DFT results

1. amorphous InGaZnO4 (cooled at 3 K/ps), O atom (neighbours Zn at 1.95 Å (which has 4 O), In at 2.01 Å (4 O), In at 2.09 Å (5 O)), defect-free, quenched sample 2, 1 eV broadening, energy scale calibrated to ZnO's measured peak: LAK with a full core hole on r2SCAN geometries (remark: such values missed their lab check; a learned potential made the glass) O K-edge absorption onset at a cross section of 0.25 Mb 530.91 eV, absorption-weighted mean photon energy ⟨E⟩ at the O K edge from 528 to 548 eV 538.13 eV, O K-edge XANES peak energy (peak 1 of 2) 532.5 eV, energy of the 2nd of 2 maxima in the oxygen K-edge X-ray absorption spectrum 538.3 eV